Calculated properties

Sb-on-As substitutional defect at the interface of In0.5Al0.5As on (001)-oriented In0.5Ga0.5As, 1.44×10¹⁴ cm⁻²; DFT-HSE06; energy at the As site in bulk In0.5Ga0.5As relative to the main interface site: 0.00 eV; energy on the As site in the third In0.5Ga0.5As atomic layer relative to the main interface site: 0.00 eV; energy difference ΔE for As-site substitution in the first In0.5Ga0.5As atomic layer, measured from the main interface site: 0.06 eV; energy at the As site in bulk In0.5Al0.5As relative to the main interface site: 0.12 eV
NiZn on GaN(0001); DFT-r2SCAN; specific interface energy γi: 1.42 J/m2
CrVO4-type InVO4 (001) deposited on SnSe (100) (Pnma); r2SCAN+rVV10; work of separation W_sep: 0.88 J/m2; minimum interfacial distance: 2.14 Å; interfacial dipole: 0.35 eV
KTa0.5Sb0.5O3/PbHf0.5Ti0.5O3 on SrTiO3(001); a dielectric-dependent hybrid + SOC; valence-band offset (first layer minus the second layer): -1.623 eV; calculated energy gap of the first layer: 5.484 eV; calculated energy gap of the second layer: 3.064 eV